Simulation summary

Crystal & System & Functional & Remark & log10 of the forward rate constant in s⁻¹ at 200 °C & log10 of the forward rate constant in s⁻¹ at 300 °C & log10 of the forward rate constant in s⁻¹ at 400 °C & log10 of the reactive uptake coefficient at 300 °C, excluding site blocking by the layer \\
\hline
reaction Rh(CH2CHCHCH2)(Cp)* → Rh(cyclo[CCHCHCHCH])(CH2CHCHCH2)* + H* on Rh(211) precovered with 7.9 NH per nm² & slab area 1.78 × 10⁻¹⁴ cm² per cell & harmonic transition-state theory on r2SCAN+rVV10//rev-vdW-DF2 & the same calculation in rev-vdW-DF2 missed its lab check on clean surfaces' barriers; the slab's lower magnetic state isn't used; may be too fast, as any rise to the separated fragments isn't counted & 8.4 & 8.9 & 9.3 & 0.0 \\